DFT results

Compound	Symmetry	Functional	Result
MoWN2	P-6m2, no. 187	DFT (r2SCAN)	density of states within about 0.2 eV of the Fermi energy 0.514 states/eV per atom; average electron speed at the Fermi level 6.353 10⁵ m/s; unscreened plasma energy averaged over polarisation directions 7.684 eV; intraband plasma frequency ωp (E ∥ ab) 7.324 eV; Drude plasma energy ħω_p along the c axis 8.358 eV; orientation-averaged ρλ product 5.622 10⁻¹⁶ Ω m²
IrMoWTa	F-43m, no. 216	DFT (PBE)	density of states within about 0.2 eV of the Fermi energy 1.012 states/eV per atom; average electron speed at the Fermi level 3.660 10⁵ m/s